First-principles data

formula & theory & log10 of the fractional coverage θ on the less reactive surface \\
\hline
Ti(NMe2)4, 180 °C & B3LYP-D3(BJ) energies with OrbMol vibrations in transition-state theory and a hole-coating simulation & -3.86 \\
SiH3(NMe2), 120 °C & B3LYP-D3(BJ) energies with OrbMol vibrations in transition-state theory and a hole-coating simulation & -8.10 \\